Simulation summary

Task: estimate the r²SCAN+rVV10 result for C4H12Cu3N20 [P-1].
Answer: average Bader volume of Cu 9.8 Å^3, average Bader volume of C 8.0 Å^3, average Bader volume of N 13.0 Å^3 and average Bader volume of H 5.7 Å^3